DFT results

According to r2SCAN, Ba2Ca3O9 (C2) has a D_calc of 4.41 g/cc, an E_hull (compound itself excluded from the hull) of 63 meV/atom and a cohesive energy Ec of 4.78 eV atom⁻¹.
According to r2SCAN, the (010) face of AlZn2AgTe4 (Pmn21) has a surface formation energy of 0.25 J m-2.
According to r2SCAN, AgPo (P63/mmc) has a volume of 27.0 Å3/atom.
At the r2SCAN level, the (110) face of Y3CBi (Cmmm) shows a surface formation energy of 0.78 J m-2.
At the r²SCAN+rVV10 level, Tm5RbTeS7 (Cm) (remark: 4f levels left out) shows a theoretical minimum direct energy gap of 1.23 eV.
At the r²SCAN+rVV10 level, Hg30GdLiSe8S24 (Cm) shows a D_calc of 7.49 g/cc, an E_hull (compound itself excluded from the hull) of 60 meV/atom and a cohesive energy Ec of 2.23 eV atom⁻¹.
At the HSE06 level, carbon dioxide (P42/mnm) shows a theoretical bandgap of 8.43 eV.
At the r2SCAN level, Re4ZrY (P63mc) shows a D_calc of 14.26 g/cc, an E_hull (compound itself excluded from the hull) of 13 meV/atom, a cohesive energy Ec of 6.97 eV atom⁻¹ and a Fermi-level density of states of 0.87 per eV per atom.